Crystal & Symmetry & Case & Functional & Computed band gap [eV] \\
\hline
ScLuC3N6 & #8 & - & PBE0 & 3.9 \\
Pb2CdSnS4 & P4mm & +0.5% biaxial strain in the (001) plane & PBE0 & 1.1 \\